DFT results

[HSE06 on r²SCAN+rVV10 geometries] antipolar orthorhombic (Pbca) Hf0.5Zr0.5O2 doped with 6.25 cat.% Gd, charge-compensated by oxygen vacancies on 1.56% of the O sites, 0% biaxial strain relative to the polar phase's (001) plane, lowest-energy orientation for this phase, one Hf15Zr15Gd2O63 SQS cell (remark: not checked against measurements; 4f levels left out): computed band gap (counting any defect levels) = 5.02 eV